DFT results

Si–O bond cleavage in Si(OH)₃-OAs(OH)₂ (a cluster model of As-doped oxide) by H₂F₃⁻ in aqueous solution, microsolvated by 3 extra waters, 1 mol/L etchant, associative route by r2SCAN-D4/SMD//B3LYP-D4 (remark: this method missed its lab check) → maximum Gibbs energy rise from the reactants or any minimum to a later transition state at 25 °C 49.0 kJ/mol, log10 k (Eyring, per bond, k in s⁻¹, 25 °C, 1 M etchant) 4.2
hydroxylated m-HfO₂(1̄11) with 2.3 terminal OH, 2.3 bridging OH and 2.3 H₂O per nm², O atom (in C9H21O3Ti; bonded to C and Ti; one of 2 alike) of the adsorbed product of the step O-H* + Ti(OiPr)4 → O-Ti(OiPr)3* + iPrOH, adsorbed at a surface density of 0.76 × 10¹⁴ per cm² by PBEsol ΔSCF on r2SCAN+rVV10 geometries (remark: its lab check passed, but had no case like this; the product may have lower forms) → O 1s binding energy (referenced to the vacuum level of the adsorbate-free surface, calibrated to one measured line) 535.88 eV, binding energy offset of the oxygen 1s photoemission peak from the substrate's own peak 0.99 eV
RuAl (#221), Br at a vacancy trap on the Ru sublattice, Br coordinated by 8 Al and 6 Ru, vacancy formation energy included, Br from HBr releasing H₂, removed Ru referenced to elemental Ru by RPBE on rescaled r2SCAN geometries (remark: not checked against measurements) → heat of solution without zero-point correction 4.12 eV, energy of dissolution (r2SCAN ZPVE included) 4.11 eV
amorphous oxide of In and Zn in the atomic ratio 5:1, O atom (bonded to 3 In and 1 Zn; 2.74 Å from the defect) at an O vacancy with one H 3.7 Å away (charge -1; as H on metal; the missing O was bonded to 3 In; the metals nearest to the vacant site are In at 1.9 Å, In at 2.0 Å, In at 2.4 Å, In at 2.7 Å and Zn at 4.0 Å) by LAK on r2SCAN geometries (remark: such values missed their lab check; a learned potential made the glass; the structure isn't a minimum in HSE06; it may ionize in a larger cell; metals trap two of the electrons, and in HSE06 such forms are almost never as stable as charge +1) → ¹⁷O quadrupolar coupling constant C_Q 2.06 MHz
P substituting for Ru in amorphous Ru₈₀P₂₀, averaged over sites by RPBE on r2SCAN geometries (remark: not checked against measurements; a learned potential made the glass; some hops differ from the host atom's; sites were chosen for an easy hop of the host's atom) → attractive interaction energy with a neighbouring Ru vacancy (negative if repulsive) 0.15 eV
reaction HF + SiH₂(NH₂)₂ → SiHF(NH₂)₂ + H₂ in aqueous solution, undissociated solutes at 1 mol L⁻¹ in pure water, no explicit solvent molecules by r2SCAN-D4/SMD//B3LYP-D4 (remark: checked against only a few measurements; the continuum hydrates HF too weakly) → ΔG at 25 °C -139.0 kJ/mol
beta-Ga₂O₃, C(O) defect, charge -1, spin 1/2, on the O site with 3 Ga at a mean 1.87 Å, about Cs symmetry, nucleus: Ga with 1 C at 1.87 Å and 3 O at 1.87 to 1.91 Å, 1.87 Å from the atom with the most spin, mean of 2 alike by r2SCAN on HSE06 geometries → ⁶⁹Ga quadrupolar coupling constant CQ -45.0 MHz, net spin within the atom's Voronoi cell 0.012 electrons
ordered Mg₀.₅Zn₀.₅Se (#115), Hᵢ defect, ordered structure, atoms exchanged with the bulk elements by r2SCAN+rVV10 with HSE06 band edges (remark: a lower state may be missing; not checked against measurements) → formation energy for EF in the middle of the band gap 1.18 eV, equilibrium charge state for a mid-gap Fermi level 1 e